Formula, Symmetry, Case, Functional, Result
Ta2NbN3, Imm2, -, DFT (PBEsol), unit-cell edge length a 2.929 Å; b-axis lattice constant 17.21 Å; unit cell dimension c 5.074 Å; theoretical density 12.91 g/cc; average nearest-neighbor distance ⟨dNN⟩ 2.211 Å; d_min(Nb–first shell) 2.219 Å
W₂Mo₂S₇Te, "P3m1, No. 156", (0001)-plane biaxial strain: +2.25%, PBE+D3(BJ), unit-cell edge length a 3.262 Å; unit cell dimension c 24.45 Å; theoretical density 6.718 g/cc; average nearest-neighbor distance ⟨dNN⟩ 2.448 Å; d_min(W–first shell) 2.431 Å; longest W bond length in the first coordination shell 2.432 Å
Ga₃AsSb₂, "P3m1, No. 156", -, DFT (PBE), unit-cell edge length a 4.292 Å; unit cell dimension c 10.51 Å; theoretical density 5.228 g/cc; average nearest-neighbor distance ⟨dNN⟩ 2.588 Å
intermetallic Sr₂Hg₄TlIn, "R3̄m, No. 166", under uniaxial strain of -2.4% in the [0001] direction, DFT (PBEsol), unit-cell edge length a 5.328 Å; unit cell dimension c 25.33 Å; theoretical density 10.37 g/cc; average nearest-neighbor distance ⟨dNN⟩ 3.143 Å; d_min(Hg–first shell) 3.094 Å; longest Hg bond length in the first coordination shell 3.721 Å